With r2SCAN, we obtain for P-segregated Cu(111)/wz-AlN(000-1) coincidence interface, N-terminated (one solute atom per 0.72 nm², matched at 13:9 surface cells, rotated by 13.9°, AlN strained by -2.2% and -2.2%) (remark: not checked against measurements; an idealized interface, with no sites tried inside the AlN; the cell's two interfaces act on each other across the thin layer) a segregation energy at the preferred site with respect to the substitutional position in bulk Cu (negative = exothermic) of -0.53 eV.
Calculations on rhenium at the coincidence-lattice interface of copper (111) with the nitrogen-terminated (0001) face of WC-type TaN (substituting on the most compressed Cu site, one solute atom per 0.66 nm², matched at 4:3 surface cells, rotated by 30°, TaN strained by -0.6% and -0.6%) with r2SCAN (remark: not checked against measurements; an idealized interface, with no sites tried inside the TaN) yield a segregation energy relative to a substitutional site in bulk Cu (negative = favorable segregation) of 0.44 eV.
Calculations on Zr solute at the Σ9 (111)/(-1-15)[1-10] asymmetric tilt GB in fcc Cu (substituting for Cu 1.0 Å from the boundary plane, one solute atom per 1.00 nm²) with r2SCAN (remark: this method missed its lab check) yield a segregation energy relative to a substitutional site in bulk Cu (negative = favorable segregation) of -0.64 eV.
Calculations on Ni at the coincidence interface of Cu(111) with Ta-terminated trigonal Ta2N(0001) (one solute atom per 0.72 nm², matched at 13:9 surface cells, rotated by 13.9°, Ta2N strained by -1.2% and -1.2%) with PBEsol (remark: not checked against measurements; an idealized interface, with no sites tried inside the Ta2N) yield a segregation energy at the preferred site with respect to the substitutional position in bulk Cu (negative = exothermic) of -0.22 eV.
With r2SCAN, we obtain for Sn segregated to the coincidence interface between Cu(111) and W(110) (substituting on the most compressed Cu site, one solute atom per 1.11 nm², matched at 10:8 surface cells, rotated by 5.3°, W strained by -0.3% and -2.3%) (remark: not checked against measurements; an idealized interface, with no sites tried inside the W) a segregation energy relative to a substitutional site in bulk Cu (negative = favorable segregation) of -0.03 eV.
Calculations on W at the coincidence interface of Cu(111) with Ti-terminated TiN(111) (substituting on the most open Cu site, one solute atom per 0.66 nm², matched at 4:3 surface cells, rotated by 30°, TiN strained by -2.4% and -2.4%) with r2SCAN (remark: not checked against measurements; an idealized interface, with no sites tried inside the TiN) yield a segregation energy relative to a substitutional site in bulk Cu (negative = favorable segregation) of -0.94 eV.